First-principles data

formula; symmetry; case; theory; remark; enthalpy of solution at saturation [eV]; volume change [Å³ per solute atom]
Al₆Fe; Cmcm; single antimony impurity atom; r2SCAN; it replaces Al; 2.23; 8.4